{"compound": "am-InGaZnO4", "system": "Ga atom (with a share of the trapped electrons; neighbours O at 1.88, 1.89 and 1.92 Å; nearest metal In at 2.74 Å; 1.74 Å from the defect) at an O vacancy (charge 0; the missing O was bonded to 1 In, 1 Ga and 2 Zn; nearest metals In at 1.7 Å, Ga at 1.7 Å, Zn at 2.4 Å, Zn at 2.8 Å and In at 3.6 Å)", "method": "LAK ΔSCF on r2SCAN geometries", "remark": "not checked against measurements; a learned potential made the glass", "core-level Ga 2p binding-energy shift (relative to its element's mean in the defect-free film) [eV]": -0.44}